Simulation summary

Q: What does r2SCAN+rVV10 give for Ag1 Au1 Se2 (C2/m)?
A: The density is 8.63 g/cm³, the energy above competing phases is -7 meV/atom, the cohesive energy is 3.21 eV/atom and the states at Fermi level is 0.14 per eV per atom.

Task: estimate the r2SCAN+D4 result for alpha-GaO(OH) (Pnma).
Answer: density 5.26 g/cm³ and energy above competing phases -17 meV/atom
Experimentally, it has a density of 5.23 g/cm³ (orthorhombic, 298 K).

Q: What does DFT-r2SCAN give for Al2 Co1 Cr2 Si4 (I4/mmm)?
A: The density is 5.05 g/cm³, the energy above competing phases is 50 meV/atom, the cohesive energy is 4.45 eV/atom and the states at Fermi level is 0.09 per eV per atom.

Task: estimate the DFT-r2SCAN result for PbNbS3 (P2).
Answer: density 5.51 g/cm³, energy above competing phases 33 meV/atom, cohesive energy 4.59 eV/atom and states at Fermi level 0.35 per eV per atom

Task: estimate the DFT-r2SCAN result for B4 Re5 V3 (P1) (spin-restricted).
Answer: density 14.12 g/cm³, cohesive energy 6.89 eV/atom and states at Fermi level 0.52 per eV per atom

Task: estimate the DFT-PBE result for GdCrS3 (Pnma).
Answer: density 5.54 g/cm³, energy above competing phases 11 meV/atom and cohesive energy 4.80 eV/atom
When GdCrS3 (monoclinic, P21/c) is measured, the density is 5.29 g/cm³ (X-ray density).

Task: estimate the DFT-r2SCAN result for Li1 Se2 Y1 (R-3m).
Answer: density 4.55 g/cm³ and energy above competing phases -53 meV/atom

Q: What does DFT-PBE give for Fe1 Rh3 (Pm-3m)?
A: The density is 11.10 g/cm³, the energy above competing phases is -23 meV/atom, the cohesive energy is 5.58 eV/atom and the states at Fermi level is 1.12 per eV per atom.